Simulation summary

formula, space group, system, experiment, functional, remark, result
BiTlSe2, R-3m, -, -, r2SCAN, -, volume 30.2 A^3/atom
MgCd3Zn2O6, P3m1, -, -, WC, -, formation energy -1.54 eV/atom
Al4AgNiRu2, No. 166, -, -, SevenNet-0 (machine-learned potential), -, elastic stiffness c44 38.90 GPa; Poisson's ratio (Hill) 0.392; longitudinal wave velocity of the polycrystalline aggregate 5.344 km/s; S-wave velocity of the polycrystalline material 2.256 km/s; Debye temperature (elastic) 316.6 K
Sc2ZnPb, P4/mmm, -, -, PET-OMat-S (machine-learned potential), -, formation energy -0.33 eV/atom
Sn2PbBaO6, No. 123, -, -, PBE, -, formation energy -1.71 eV/atom
cubic gallium(III) arsenide, -, at a pressure of 3 GPa, "GaAs (zinc blende, F-43m) at ambient pressure: electron mass 0.067 m_e (0 K)", MS2, -, effective mass of electrons 0.07 m0
GaInSb2, No. 156, -, -, LDA, -, volume 30.7 A^3/atom
HgMgI4, No. 115, -, -, vdW-DF2, -, formation energy -1.08 eV/atom
Cu6SnSi, Pmm2, -, -, PBEsol, -, electronic DOS in a window of about ±0.2 eV centered on the Fermi energy 0.243 states/eV per atom
ZnCoTe2, No. 164, -1.5% [11-20] uniaxial strain, -, PBEsol, -, calculated band gap 0.00 eV
Mg7Nb, Fm-3m, -, -, PBE, doubtful, electronic DOS in a window of about ±0.2 eV centered on the Fermi energy 0.391 states/eV per atom
SnHfSr2O6, No. 225, -, -, PBE, -, lowest zone-center optical phonon frequency (negative if imaginary) -159.8 1/cm
Sn3SiO8, R-3, +2% uniaxial strain along [11-20], -, PBE, -, volume 10.5 A^3/atom
AuInSb2, No. 115, -, -, PBEsol+D3(BJ), -, electronic DOS in a window of about ±0.2 eV centered on the Fermi energy 0.469 states/eV per atom; Fermi velocity averaged over the Fermi surface 7.211 10⁵ m/s
AlGa2PAs2, No. 44, -1.2% [001] uniaxial strain, -, PBE, -, maximum first-shell bond length around phosphorus 2.401 Å; mean transverse normal strain 0.373 %
GeSb2Se2Te2, -, isolated sheet, -, LDA, doubtful, VBM depth below vacuum 6.00 eV
Zr3TiZn8, R3m, +0.75% uniaxial strain along [0001], -, CHGNet 0.3.0 (machine-learned potential), -, volume 16.6 A^3/atom
ZnMgTe2, No. 156, with the lattice vectors of CdZnTe2, -, PBE, -, calculated minimum direct band gap 1.199 eV
K2PtH6 (potassium hexahydridoplatinate(IV)), No. 225, -, -, PBE, -, crystallographic density D_x 3.344 g/cm3; avg. NN distance r_NN 1.936 Å; lattice parameter a 8.218 Å; average distance from the H site to its first coordination shell 1.651 Å
WTa3C4, No. 12, "(001) biaxial strain, ε_∥ = +3%, ε_⊥ = 0", -, PBE, -, avg. NN distance r_NN 2.229 Å; shortest C nearest-neighbour distance 2.221 Å; maximum first-shell bond length around carbon 2.306 Å
FeMnLi2O4, No. 3, +0.75% [010] uniaxial strain, -, optB88-vdW, -, largest local magnetic moment (spin contribution) 3.513 μB
Li3P (trilithium phosphide), No. 225, -, -, r2SCAN0, -, calculated band gap 3.19 eV
GaAlAsBi, I212121, -, -, PBEsol, -, lowest zone-center optical phonon frequency (negative if imaginary) 46.76 1/cm
CdSeMoO6, -, "sheet, -3% biaxial strain in its plane", -, WC, -, reciprocal of the direction-averaged inverse hole effective mass 2.381 m0; E_strain 11.71 meV atom⁻¹; mean normal membrane stress (tension positive) -4.446 N/m